Calculated properties

RuCp2 adsorbed on Ru(10-15) precovered with 11.8 H per nm², surface cell area 1.69 nm² / rev-vdW-DF2 (remark: this method missed its lab check on clean surfaces; an adsorbate's ring lies on the surface, and has nearly left its metal; an adsorbed state may be short-lived; it binds differently on the clean surface) / change in adsorption energy from the clean surface (positive if weaker) 1.14 eV
SiI3OCH3 on Si-terminated NbSi2(10-12) with 11.7 O atoms per nm² preadsorbed, surface cell area 1.53 nm² / RPBE//rev-vdW-DF2 (remark: the same calculation in rev-vdW-DF2 missed its lab check on clean surfaces; the surface itself rearranges; the layer has a lower arrangement that the search missed; may include a further rebuilding of the surface; it binds differently on the clean surface) / change in adsorption energy from the clean surface (positive if weaker) 0.01 eV
HCOO adsorbed on Mo(110) precovered with 2.9 (CH3)3CN per nm², 1.75 nm² cell / RPBE//rev-vdW-DF2 (remark: the same calculation in rev-vdW-DF2 missed its lab check on clean surfaces; the clean surface's cell may differ in width) / change in adsorption energy from the clean surface (positive if weaker) 0.57 eV
Rh(Me-amd)(CO)2 adsorbed on Rh(111) precovered with 7.6 CO per nm², 1.57 nm² cell, Me-amd: N,N'-dimethylacetamidinate / optB88-vdW//rev-vdW-DF2 (remark: the same calculation in rev-vdW-DF2 missed its lab check on clean surfaces; a ligand is bound by another atom than usual) / change in adsorption energy from the clean surface (positive if weaker) 0.91 eV